Simulation summary

formula & case & theory & closest O(ads)–Ru(surf) contact [Å] & r_max(C–H), adsorbate-internal bonds [Å] & d(C–O) in the adsorbate [Å] & d(O–H) in the adsorbate [Å] \\
\hline
CH3OH adsorbed on CO-precovered Ru(0001) with 9.8 CO per nm² & slab cell with a surface area of 1.02 nm² & rev-vdW-DF2 & 2.22 & 1.10 & 1.45 & 0.98 \\